MACE-MPA-0 (machine-learned potential) predicts that ZnMgGe₂O₆ (R3, No. 146) has a VRH shear modulus G of 72.76 GPa, a polycrystalline Young's modulus (Hill) of 189.4 GPa, a second-order elastic constant C11 of 324.2 GPa, a second-order elastic constant C12 of 133.7 GPa, a second-order elastic constant C13 of 74.68 GPa and a second-order elastic constant C33 of 246.7 GPa. PET-OMat-S (machine-learned potential) gives Ge₂Y₂Te₅ (P3̄m1, No. 164) a VRH shear modulus G of 18.97 GPa, a polycrystalline Young's modulus (Hill) of 48.66 GPa, a second-order elastic constant C11 of 68.47 GPa, a second-order elastic constant C12 of 26.86 GPa, a second-order elastic constant C13 of 22.29 GPa and a second-order elastic constant C33 of 57.89 GPa. PET-OMat-S (machine-learned potential) gives CrMoC₂ (P6₃/mmc, No. 194) a VRH shear modulus G of 238.3 GPa, a polycrystalline Young's modulus (Hill) of 582.3 GPa, a second-order elastic constant C11 of 583.7 GPa, a second-order elastic constant C12 of 169.4 GPa, a second-order elastic constant C13 of 225.9 GPa and a second-order elastic constant C33 of 769.6 GPa. DFT-PBEsol predicts that löllingite (iron diarsenide) has a VRH shear modulus G of 123.1 GPa and a polycrystalline Young's modulus (Hill) of 293.8 GPa. MACE-MPA-0 (machine-learned potential) gives Zn₂SSe (R3m, No. 160) a VRH shear modulus G of 28.92 GPa, a polycrystalline Young's modulus (Hill) of 75.13 GPa and a relative total energy (P3m1 phase taken as zero) of -2.09 meV atom⁻¹. SevenNet-l3i5 (machine-learned potential) gives NbSiC₂ (P4̄m2, No. 115) a VRH shear modulus G of 42.05 GPa, a polycrystalline Young's modulus (Hill) of 117.2 GPa, a second-order elastic constant C11 of 305.7 GPa, a second-order elastic constant C12 of 109.4 GPa, a second-order elastic constant C13 of 146.1 GPa and a second-order elastic constant C33 of 235.8 GPa. PET-OMat-S (machine-learned potential) predicts that In₂AlY₃N₆ (P31m, No. 157) has a VRH shear modulus G of 45.03 GPa, a polycrystalline Young's modulus (Hill) of 119.8 GPa, a second-order elastic constant C11 of 190.0 GPa, a second-order elastic constant C12 of 92.08 GPa, a second-order elastic constant C13 of 93.77 GPa and a second-order elastic constant C33 of 136.5 GPa. MACE-MPA-0 (machine-learned potential) predicts that TaVCSi (R3m, No. 160) has a VRH shear modulus G of 47.12 GPa, a polycrystalline Young's modulus (Hill) of 129.8 GPa, a second-order elastic constant C11 of 275.9 GPa, a second-order elastic constant C12 of 123.7 GPa, a second-order elastic constant C13 of 135.0 GPa and a second-order elastic constant C33 of 246.1 GPa. GFN1-xTB (tight binding) predicts that Ge₇Si₃ (R3m, No. 160) has a VRH shear modulus G of 37.25 GPa, a polycrystalline Young's modulus (Hill) of 95.55 GPa, a second-order elastic constant C11 of 128.0 GPa, a second-order elastic constant C12 of 48.91 GPa, a second-order elastic constant C13 of 43.28 GPa and a second-order elastic constant C33 of 132.5 GPa. SevenNet-l3i5 (machine-learned potential) gives Ni₆Ir₂GeSi₃ (Pm, No. 6) a VRH shear modulus G of 41.38 GPa, a polycrystalline Young's modulus (Hill) of 115.3 GPa, a ν_VRH of 0.393, a longitudinal sound velocity vl (polycrystalline) of 4.825 km/s, an isotropic aggregate VS of 2.023 km/s and a Debye temperature (elastic) of 295.7 K. MACE-MPA-0 (machine-learned potential) gives AlFeLa₂O₆ (P4/mmm, No. 123) a VRH shear modulus G of 103.1 GPa and a polycrystalline Young's modulus (Hill) of 259.4 GPa. Stillinger-Weber (force field) gives CdZn2Te3 (P63mc) a VRH shear modulus G of 20.60 GPa, a polycrystalline Young's modulus (Hill) of 54.31 GPa, a second-order elastic constant C11 of 84.48 GPa, a second-order elastic constant C12 of 38.21 GPa, a second-order elastic constant C13 of 32.14 GPa and a second-order elastic constant C33 of 75.57 GPa. PET-OMat-S (machine-learned potential) predicts that TiHfC2 (P63mc) has a VRH shear modulus G of 42.47 GPa, a polycrystalline Young's modulus (Hill) of 116.7 GPa, a second-order elastic constant C11 of 224.5 GPa, a second-order elastic constant C12 of 197.2 GPa, a second-order elastic constant C13 of 100.5 GPa and a second-order elastic constant C33 of 190.9 GPa. PET-OMat-S (machine-learned potential) predicts that CrMoC₂Se₂ (P2/m, No. 10) has a VRH shear modulus G of 69.40 GPa, a polycrystalline Young's modulus (Hill) of 177.3 GPa, a ν_VRH of 0.277, a longitudinal sound velocity vl (polycrystalline) of 6.036 km/s, an isotropic aggregate VS of 3.350 km/s and a Debye temperature (elastic) of 452.8 K. PET-OMat-S (machine-learned potential) gives open-framework silicon (Si24) (Cmcm, No. 63) a VRH shear modulus G of 45.25 GPa, a polycrystalline Young's modulus (Hill) of 113.0 GPa, a ν_VRH of 0.248, a hardness (Vickers, empirical estimate) of 6.833 GPa, a longitudinal sound velocity vl (polycrystalline) of 7.988 km/s and an isotropic aggregate VS of 4.622 km/s. When Si (Fd-3m) is measured, the shear modulus is 66.6 GPa (isotropic aggregate from single-crystal data), the microindentation hardness is 1150 kgf/mm², the longitudinal speed of sound is 9.1 km/s and the transverse speed of sound is 5.84 km/s (approximate). When Si (cubic, Fd-3m) is measured, the Poisson's ratio is 0.28. When Si (phase not stated) is measured, the Young's modulus is 164 GPa (polycrystal, indentation modulus, as-grown fluidized-bed granules, nanoindentation). PET-OMat-S (machine-learned potential) gives Mn₂CdGeO₆ (P3̄m1, No. 164) (remark: doubtful: it relaxed to a cell whose proportions differ from the given one's by over 8%) a VRH shear modulus G of 20.12 GPa, a polycrystalline Young's modulus (Hill) of 57.56 GPa, a second-order elastic constant C11 of 141.0 GPa, a second-order elastic constant C12 of 132.9 GPa, a second-order elastic constant C13 of 115.6 GPa and a second-order elastic constant C33 of 249.3 GPa.